First-principles data

We ran r²SCAN-D4//ωB97X-D3(BJ) on the vapor-phase conversion of Cu(acac)2 and Zn(C2H5)2 into Cu(C2H5)(acac) and Zn(C2H5)(acac) via exchange of ligands (acac: acetylacetonate) (remark: not checked against measurements; the saddle lies below the separated products) and found that its activation enthalpy at 298 K (from separated reactants, doublet path) is -26.1 kJ/mol.
When the Σ7 (321)[-111] symmetric tilt grain boundary in fcc Ag is calculated with r²SCAN, the radius of the largest interstitial hole, to the nearest nucleus is 2.28 Å.
When the band of the rock of GeH2 bonded to two Si (one mode per cell) at the reacting site before the step H* + H* → H2(g) (with one atom from each of two neighbouring top atoms that aren't dimerised (GeH-H and GeH-H); each site atom also has an outer H) on H-covered Si(001)-2×1 (2.4 nm² cell) is calculated with r²SCAN+rVV10 (remark: less sure, as it couples to atoms that were held), the harmonic wavenumber is 384 cm-1 and the harmonic wavenumber with D in place of H is 277 cm-1.
We ran LDA on ZB Zn0.67Mg0.33O containing 8.33% beryllium (cation basis) (σ = 0, single SQS configuration, Zn28Mg16Be4O48) (remark: not checked against measurements) and found that its lattice constant a is 4.434 Å.
When Cu adatom on free-standing 1H-MoSe2 monolayer with a Mo monovacancy (at the site with the largest binding energy) is calculated with r²SCAN+rVV10, the distance from the sheet's mid-plane is 0.00 Å, the Bader charge of Cu is 0.55 e, the Hirshfeld moment of Cu is 0.55 μB, the net spin moment is 5 μB and the shortest Cu-Se distance is 2.52 Å.
We ran r²SCAN on a Ga atom (neighbours O at 1.79, 1.83 and 1.85 Å; H at 1.70 Å; nearest metal Ga at 3.00 Å; 1.7 Å from the defect) at an O vacancy holding one H (charge 0; as H on metal; the missing O was bonded to 2 Ga and 1 Zn; nearest metals Ga at 1.6 Å, Ga at 1.9 Å, Zn at 2.5 Å, Zn at 3.0 Å and Zn at 3.3 Å) in amorphous oxide of Ga and Zn in the atomic ratio 1:1 (remark: a learned potential made the glass; this form is never the stable one in HSE06) and found that its net s spin on the atom (in its PAW sphere) is 0.011 electrons, its net p spin on the atom (in its PAW sphere) is 0.027 electrons and its net d spin on the atom (in its PAW sphere) is 0.007 electrons.
When the etch step (*O)3SiH + HCl(g) → (*O)2SiHCl + *OH (HCl breaking the Si-O back bond) on α-cristobalite SiO2(101) with 4.9 Si-H per nm² (periodic slab with a lateral area of 1.63 nm²) is calculated with r²SCAN+rVV10 (remark: this method missed its lab check on barriers), the activation barrier (from the adsorbed state) is 1.33 eV, the transition-state energy (relative to the separated reactants) is 1.06 eV, the reverse barrier is 0.38 eV and the overall barrier (largest rise from any state to a later one) is 1.33 eV.
We ran HSE06 on r²SCAN+rVV10 geometries on a free-standing (001) slab of tetragonal (P42/nmc) ZrO2 with 5 cation layers (hkl relative to a 3.6 Å × 3.6 Å × 5.2 Å cell, unpassivated) (remark: this method missed its lab check; the k-mesh can miss a band edge) and found that its ionisation energy (from the bulk band edge, mean of both faces) is 8.82 eV.
When chromium substituting for silicon (Cr_{Si}) in 4H-SiC (4H polytype, charge -1, spin 3/2, on the quasi-cubic site of Si, about Cs symmetry, nucleus: C with 3 Si at 1.82 to 1.85 Å and 1 Cr at 2.03 Å, 2.03 Å from the atom with the most spin) is calculated with HSE06, the isotropic ¹³C hyperfine coupling a is -10.1 MHz, the axial ¹³C hyperfine coupling b (A∥ = a + 2b) is 1.42 MHz, the net spin on the atom (in its Voronoi cell) is 0.006 electrons, the net s spin on the atom (in its PAW sphere) is -0.005 electrons and the net p spin on the atom (in its PAW sphere) is -0.020 electrons.
When the aqueous equilibrium [Ge(OH)4] + C2H5NO2 ⇌ [Ge(C2H4NO2)(OH)3(H2O)] (ligand, in any protonation state: glycinate) is calculated with ωB97M-V/C-PCM//B3LYP-D4 with no outer waters (remark: not checked against measurements, and ωB97M-V/SMD's mean absolute error on binding constants is 8.1 log units), the log10 of the equilibrium constant at 25 °C is 0.0.
We ran r²SCAN on glide on (001) with slip vector 1/2[110] in ZrN [Fm-3m] and found that its slip vector length is 3.243 Å.
We ran RPBE on carbon substituting for sulfur (C_{S}) in 2H-WS2 (2H polytype, at the measured lattice, charge 0, C3v symmetry, local vibrational mode: the 2nd highest of 2) and found that its harmonic wavenumber is 632 cm-1.